Simulation summary

crystal, symmetry, case, functional, DOS within ~0.4 eV of EF [states/eV per atom]
orthorhombic La2ScRh4Si3, C222, "Ag-on-Rh substitution (site 2 of 3), on 1 of 12 sublattice sites", HSE06, 0.442
tetragonal Ti2In5, P4/mbm, "Zr-on-Ti substitution, 12.5% Zr doping", PBEsol, 0.658
monoclinic ordered Hf0.25Zr0.25Ti0.5NiSi, Cm, -, HSE06, 0.353
L12 TiAl3, Pm-3m, "Ru substituting for Ti, 11.1% Ru", PBEsol, 0.544
ZrW2CrMo2N6, P312, -, PBEsol, 0.490
hexagonal CrRu3, P-6m2, "Mo-on-Cr substitution, on 1 of 9 sublattice sites", r2SCAN+rVV10, 0.987
antifluorite magnesium plumbide, -, "Cu-on-Mg substitution, on 1 of 16 sublattice sites", PBEsol, 0.173
monoclinic MgSc3Ru2Ir2Zn4, Cm, -, SOGGA, 0.481